[ωB97X-D3(BJ)] gas-phase ligand exchange Co(EtCp)2 + AlH3 → CoH(EtCp) + AlH2(EtCp): Co-C distance (reacting bond in the first reactant) = 2.08 Å, Co-C Mayer bond order (reacting bond in the first reactant) = 2.16, Hirshfeld charge on the Co in the first reactant = 0.11 e, Al-H distance (reacting bond in the second reactant) = 1.59 Å, Al-H Mayer bond order (reacting bond in the second reactant) = 0.95, Hirshfeld charge on the Al in the second reactant = 0.49 e
[ωB97X-D3(BJ)] the gas-phase ligand exchange Co(CH2CHCH2)(CO)3 + Al(CH3)3 → Co(CH3)(CO)3 + Al(CH2CHCH2)(CH3)2: Co-C distance (new bond in the first product) = 1.99 Å, Co-C Mayer bond order (new bond in the first product) = 0.85, Hirshfeld charge on the Co in the first product = -0.01 e, Al-C distance (new bond in the second product) = 2.00 Å, Al-C Mayer bond order (new bond in the second product) = 1.48, Hirshfeld charge on the Al in the second product = 0.49 e